DFT results

HSE06 hybrid DFT gives Tc on Ga's site in InGaZnO4 in P2/m (Ga and Zn ordered in rows, charge +3, spin 1/2, about Cs symmetry, nucleus: Ga with 4 O at 1.84 to 1.91 Å, 3.3 Å from the atom with the most spin) (remark: the isotropic part lacks core polarization) an isotropic hf interaction constant a of ⁶⁹Ga of 29.6 MHz and an anisotropic part (A∥ − a_iso)/2 of the ⁶⁹Ga hyperfine interaction of 2.46 MHz.

rev-vdW-DF2 predicts that solid Ga2(NEt2)2H4 (molecular crystal, space group P21/c, 2 formula units per primitive cell, hypothetical packing copied from the Al analogue) has an average Ga–N bond length of 2.030 Å, a shortest intermolecular hydrogen–hydrogen contact distance of 2.16 Å, a min. intermol. C-H dist. of 2.95 Å, a shortest intermolecular carbon–carbon contact distance of 3.97 Å and a min. intermol. Ga-C dist. of 4.14 Å.

r²SCAN+rVV10 predicts that the reaction RuO4 → RuO4* (between the inhibitors) at a full inhibitor layer of CF3COOH (bound by CF3COOH → C2O2F3* + ½ H2; 6.3 per nm²) on bare ruthenium(0001) (1.57 nm² cell) (remark: not checked against measurements; the inhibitors move aside, over an unknown barrier; the top may be a constrained point on the way into the layer) has a saddle-point energy relative to the isolated reactants of 2.27 eV and an activation energy from the adsorbed state of 2.56 eV.

r2SCAN meta-GGA gives a single K impurity in carbon-doped silicon oxide (SiCOH) with 25% CH2 bridging (charge +1, Fermi level at mid-gap, mean over cells' lowest sites) (remark: not checked against measurements; the glass is a bond-switching model) a formation energy with μ_K = E(bulk K) of -1.58 eV and an insertion energy relative to an isolated K atom of -2.42 eV.

DFT (PBEsol) predicts that the band of the symmetric C-H stretch of CH2 bonded to two C (one mode per cell) at the reacting site after the step O-H* + Si(nPr)(OMe)3 → O-Si(nPr)(OMe)2* + MeOH on α-cristobalite SiO2(101) surface with 4.9 single silanol groups per nm² (1.6 nm² cell) (remark: not checked against measurements; the product may have lower forms; rough, from few k-points) has an IR intensity per cell summed over both in-plane directions of 26 km/mol.

PW6B95-D3(BJ)//ωB97X-D3(BJ) predicts that the reactant complex (RC) of the protolysis HfI4(g) + CH3OH(g) → Hf(CH3O)I3(g) + HI(g) (singlet) (remark: not checked against measurements) has a 298 K enthalpy referenced to the isolated reactants of -72.0 kJ/mol.

HSE06 hybrid DFT predicts that the H–Si complex (H_i–Si_Al) in alpha-Al2O3 (charge -1, spin 1/2, about C3 symmetry, nucleus: Al with 6 O at 1.78 to 1.99 Å, 3.94 Å from the atom with the most spin, mean of 3 alike) (remark: the isotropic part lacks core polarization) has an isotropic hyperfine parameter a for ²⁷Al of 5.28 MHz and a b(²⁷Al) = (A∥ − A_iso)/2 of 0.50 MHz.

one-shot HSE06 on r²SCAN+rVV10 orbitals and geometries predicts that a freestanding (001)-oriented Hf0.5Zr0.5O2 thin film 6 cation layers thick, cut from the ferroelectric orthorhombic Pca2_1 phase (polar axis c, Hf and Zr in alternate planes, with 1 × (OH⁻ added on the positive face and H⁺ added on the negative face) per 26 Å² cell) (remark: this method missed its lab check; sensitive to the arrangement of H; the k-mesh can miss a band edge) has an ionisation energy I from bulk Ev at the surface with positive bound charge of 7.60 eV and an ionization energy from the bulk VBM at the negative polar surface of 7.46 eV.

DFT (PBEsol) gives substitutional Fe (Ir site) at the 1/2⟨110⟩ dislocation of edge character in Ir in No. 225 (Burgers vector 1/2⟨110⟩, line along ⟨112⟩, glide plane (111), one defect per 9.4 Å of line) a shortest interatomic distance to Fe at the core of 2.51 Å, a net charge of Fe at the dislocation core from Löwdin population analysis of 0.44 e, a Hirshfeld moment on the Fe atom at the dislocation core of 2.30 μB, a lowest-energy site to core center distance of 1.0 Å and an excess Voronoi volume of its most stable site in the clean dislocation core of -1.9 %.

ωB97X-D3(BJ) predicts that gaseous SiMe3Cl⁺ (doublet, cation of: chlorotrimethylsilane) has a zero-point vibrational energy of 3.000 eV.

LC-ωPBE-D3(BJ)/SMD//B3LYP-D4 predicts that the aqueous oxidation of the Si-Si bond of SiF-Si under the dimer of a nine-atom cage cut from Si(100) and capped with H (a cluster model of silicon) by H2O2 (3 further explicit waters, etchant at 1 mol/L, multistep oxidation) (remark: this method missed its lab check; the change with temperature is unreliable) has a base-10 logarithm of the per-bond Eyring rate in s⁻¹ at 80 °C and an etchant concentration of 1 mol L⁻¹ of -4.1.

ωB97M-V//ωB97X-D3(BJ) predicts that the gas-phase dissociative ionization e⁻ + CaMe → Ca + CH3⁺ + 2 e⁻ (remark: not checked against measurements) has a thermochemical threshold at 0 K of 11.13 eV.

HSE06 hybrid DFT gives substitutional Cu on the Ga site in corundum-type Ga2O3 (remark: a charge may not be stable; the carriers may be the host's own; this method missed its lab check) a highest stable defect charge state of 2 e.

binary-encounter-Bethe (BEB) theory on Hartree-Fock orbitals with an ωB97M-V threshold predicts that gaseous Ta(NtBu)H2 (name: (tert-butylimido)dihydridotantalum) (remark: not checked against measurements; Hartree-Fock's electronic state may differ from DFT's) has a total electron impact ionisation cross-section at 50 eV of 17.6 Å², a total electron impact ionisation cross-section at 70 eV of 18.5 Å², a total electron impact ionisation cross-section at 100 eV of 17.8 Å², a total electron impact ionisation cross-section at 200 eV of 14.0 Å², a total electron impact ionisation cross-section at 500 eV of 8.18 Å² and a total electron impact ionisation cross-section at 1000 eV of 4.95 Å².

RPBE + harmonic transition-state theory on rescaled rev-vdW-DF2 geometries and vibrations gives nitrogen in-diffusion at Ta(110) (1.6 N atoms/nm², from its most stable site up to 2.15 Å deep to that 2.15 to 4.3 Å deep) a log₁₀ rate constant (s⁻¹) at 200 °C of -3.0, a log₁₀ rate constant (s⁻¹) at 300 °C of -0.2 and a log₁₀ rate constant (s⁻¹) at 400 °C of 1.8.

ωB97M-V//ωB97X-D3(BJ) predicts that gaseous SnF2Br (name: bromodifluorotin) (remark: not checked against measurements) has a vertical ionization energy of 10.25 eV, an adiabatic ionization energy (AIE) of 9.30 eV, an E(neutral) − E(anion) with both at the neutral equilibrium geometry of 3.40 eV, an AEA of 4.09 eV and an E(neutral) − E(anion) at the anion's equilibrium geometry of 4.49 eV.